Simulation summary

r2SCAN predicts that SrSiBH [P3m1] has a mass density of 3.65 g/cm^3, an energy relative to the most stable decomposition products of 216 meV per atom and a cohesive energy of the solid of 4.03 eV/atom.
optB86b-vdW predicts that TcRu11O47Br [P1] has a mass density of 3.51 g/cm^3 and an energy relative to the most stable decomposition products of 28 meV per atom.